DFT results

ωB97M-V//PBE0-D3(BJ) predicts that the gas-phase reaction CH2CCHCHCHCCH → CHCCHCHCHCCH + H has a heat of reaction, ΔH, at 298 K of 343.8 kJ mol⁻¹.
BEEF-vdW on rev-vdW-DF2 geometries predicts that an ordered monolayer of the carboxylic acid C13H23F3O2 (R-COOH → RCOO* + H*, R = 12,12,12-trifluorododecyl, H* on a surface anion) on adsorbate-free monoclinic HfO2(001) surface (3.79 molecules per nm², 1 per cell) (remark: this kind of calculation missed its lab check; such changes were mostly too negative; the surface may rebuild to a lower form; includes a rearrangement of the surface) has a vacuum level shift ΔE_vac on coating, excluding band bending of -0.67 eV.
PBEsol + non-self-consistent spin-orbit coupling on rescaled r2SCAN geometries predicts that a freestanding 1.31-nm-thick (110)-oriented thin film of Ru2Al3 (No. 139) (6 atomic layers, 300 K, current along [1-10]) (remark: not checked against measurements) has a ballistic conductance per width G/W at -0.2 eV relative to the Fermi level of 8.94 G₀/nm, a ballistic conductance per width G/W at -0.1 eV relative to the Fermi level of 7.65 G₀/nm, a ballistic conductance per width G/W at +0.1 eV relative to the Fermi level of 6.41 G₀/nm and a ballistic conductance per width G/W at +0.2 eV relative to the Fermi level of 5.04 G₀/nm.
HISS predicts that Cu on Ti's site in anatase TiO2 (I41/amd) (net spin 5 μB at charge +2 and 4 μB at charge +1) (remark: the same atoms are lower as another defect; a lower electronic state was found; the host also self-traps holes; such values missed their lab check) has a vertical photoionization energy for hole emission from charge state +2 of 2.27 eV.
r2SCAN+rVV10//rev-vdW-DF2 predicts that Ni(CH2CHCH2)2 adsorbed on Ni/Si-terminated NiSi(111) precovered with 5.2 Cl per nm² (1.16 nm² cell) (remark: the same calculation in rev-vdW-DF2 missed its lab check on clean surfaces; the layer rearranges into a higher form than its reference, and a lower one may exist; the search may have missed a lower arrangement of the layer) has an E_ads (negative if bound) of -1.95 eV.
r2SCAN+rVV10 gives a shorted capacitor of wurtzite Al0.67Sc0.33N (0001) between Ti-ended TiN(111) electrodes (8 cation planes thick, ordered alloy with zigzag chains of the rarer cation, rock-salt TiN strained to fit the film, single domain, with Al in place of the metal of the electrode's first plane at its top interface, polarized toward the top interface, at the interface that the polarization points away from) (remark: not checked against measurements; the electrode is strained by up to 5.6%) a vertical distance between the outermost film cations and the electrode's surface plane of 2.46 Å, a Δz_buckling (first electrode layer) of 0.06 Å, a Bader charge summed over the near half of the electrode, per interface area of 5.80 e/nm², an avg. Bader charge, outermost film N of -2.18 e and a maximum protrusion of film nitrogen beyond the film's outermost cations of 0.87 Å.
r2SCAN+rVV10 predicts that a surface Si atom (bonded to 2 Si and 4 Ti, and to W of the adsorbate; 0.1 Å below the adsorbate-free surface's top heavy atom) beside reacted WCl5 (split into Cl4W (on Si and Ti) and Cl (on Ti)) on pristine (001) facet of C54-type TiSi2 (coverage 0.64 per nm²) (remark: the thin slab distorts; the surface is metastable, as it has a lower form; other products may be lower) has a minimum Si–Si bond length of 2.42 Å, a largest bond length d(Si–Si) of 2.61 Å, a shortest Si–Ti bond length of 2.52 Å, a longest Si–Ti bond length of 2.86 Å and a silicon–tungsten bond distance to the adsorbate of 2.45 Å.
HSE gives Zr on Si's site next to interstitial O in alpha-quartz SiO2 (P3221) (net spin 1 μB at charge -1 and 0 μB at charge -2, in a metastable form at charge -2) (remark: such energies were too low in their lab check) a vertical transition energy for radiative electron capture, initial charge state -1 of 1.02 eV, a vertical optical ionization energy, electron to the conduction band, initial charge state -2 of 5.53 eV, a vertical emission energy for radiative capture of a hole by the defect in charge state -2 of 2.29 eV and a vertical photoionization energy for hole emission from charge state -1 of 6.80 eV.